Computed values

1. heavily hafnium-doped GaAs (F-43m, 1.4×10²¹ dopant atoms/cm³ on 6.25% of the gallium sites), periodically repeated neutral dopants, lattice constants fixed at the undoped r2SCAN values, no SOC: HSE06 on r2SCAN geometries (remark: not checked against measurements) mean energy of the lowest majority-spin Hf d level in the conduction band (above the valence band edge) 1.64 eV, bottom of the lowest majority-spin Hf d level in the conduction band (above the valence band edge) 1.62 eV, top of the lowest majority-spin Hf d level in the conduction band (above the valence band edge) 1.66 eV, filling of the lowest majority-spin Hf d level in the conduction band 80 %, share on Hf of the lowest majority-spin Hf d level in the conduction band 58 %